Calculated properties

heavily doped GaAs (F-43m) with 3.12% substitution of As by P ([P] = 6.9×10²⁰ cm⁻³), periodic array of neutral dopants, at the undoped r2SCAN lattice, no spin-orbit coupling by TASK on r2SCAN geometries (remark: not checked against measurements) -> conduction band energy at the L point with respect to the CBM in the pristine host 0.337 eV, L-valley energy shift with respect to the CB edge due to doping -0.007 eV
heavily doped GaSb (F-43m) with 1.56% substitution of Ga by Mg ([Mg] = 2.7×10²⁰ cm⁻³), periodic array of neutral dopants, at the undoped r2SCAN+rVV10 lattice, no spin-orbit coupling by r2SCAN (remark: not checked against measurements) -> conduction band energy at the L point with respect to the CBM in the pristine host 0.194 eV, L-valley energy shift with respect to the CB edge due to doping -0.009 eV, Δ-valley energy at 0.81 Γ–X relative to the CBM (undoped) 0.558 eV, energy shift upon doping of the conduction valley at 0.81 of the Γ–X distance, measured from the band edge -0.013 eV
AlSb (F-43m) with Cd on 6.25% of the Al sites (1.1×10²¹ cm⁻³), periodic array of neutral dopants, at the undoped r2SCAN+rVV10 lattice, no spin-orbit coupling by TASK on r2SCAN geometries (remark: not checked against measurements) -> conduction band energy at the L point with respect to the CBM in the pristine host 0.373 eV, L-valley energy shift with respect to the CB edge due to doping 0.014 eV, E_c(Γ) − E_CBM in the undoped host 0.956 eV, Γ-valley energy relative to the conduction band edge (doped minus undoped) -0.022 eV
heavily doped SiGe (F-43m) with 3.12% substitution of Si by Zn ([Zn] = 7.3×10²⁰ cm⁻³), ordered alloy, periodic array of neutral dopants, at the undoped r2SCAN lattice, no spin-orbit coupling by TASK on r2SCAN geometries (remark: not checked against measurements) -> conduction band energy at the L point with respect to the CBM in the pristine host 0.541 eV, L-valley energy shift with respect to the CB edge due to doping 0.012 eV
F-43m SiGe with [O_Ge] = 1.5×10²¹ cm⁻³ (6.25% of Ge sites), ordered alloy, periodic array of neutral dopants, at the undoped r2SCAN lattice, site symmetry mm2, no spin-orbit coupling by HSE06 on r2SCAN geometries (remark: not checked against measurements; the host is distorted throughout the cell) -> conduction band energy at the L point with respect to the CBM in the pristine host 0.426 eV
F-43m AlSb with [Mg_Al] = 1.1×10²¹ cm⁻³ (6.25% of Al sites), periodic array of neutral dopants, at the undoped r2SCAN+rVV10 lattice, no spin-orbit coupling by LAK on r2SCAN geometries (remark: not checked against measurements) -> conduction band energy at the L point with respect to the CBM in the pristine host 0.216 eV, L-valley energy shift with respect to the CB edge due to doping 0.057 eV, E_c(Γ) − E_CBM in the undoped host 0.706 eV, Γ-valley energy relative to the conduction band edge (doped minus undoped) 0.043 eV
SiGe (F-43m) with Cd on 3.12% of the Si sites (7.3×10²⁰ cm⁻³), ordered alloy, periodic array of neutral dopants, at the undoped r2SCAN lattice, no spin-orbit coupling by LAK on r2SCAN geometries (remark: not checked against measurements; its carriers are neither clearly free nor bound) -> conduction band energy at the L point with respect to the CBM in the pristine host 0.451 eV, L-valley energy shift with respect to the CB edge due to doping 0.018 eV
heavily doped GaSb (F-43m) with 3.12% substitution of Sb by P ([P] = 5.5×10²⁰ cm⁻³), periodic array of neutral dopants, at the undoped r2SCAN+rVV10 lattice, no spin-orbit coupling by LAK on r2SCAN geometries (remark: not checked against measurements) -> conduction band energy at the L point with respect to the CBM in the pristine host 0.126 eV, L-valley energy shift with respect to the CB edge due to doping 0.041 eV, Δ-valley energy at 0.81 Γ–X relative to the CBM (undoped) 0.455 eV, energy shift upon doping of the conduction valley at 0.81 of the Γ–X distance, measured from the band edge 0.072 eV